DFT results

## an O dangling bond (backed by two Hf) near the interface of amorphous HfO2 on monolayer WS2, 1.2 Å into the amorphous HfO2 from interface 2
HISS results
remark: one site in one model; the defect moves or rebonds away from this site; the same calculation in HSE06 missed its lab check
trap level Et(+1/-1) measured from EV of the WS₂ monolayer: 0.20 eV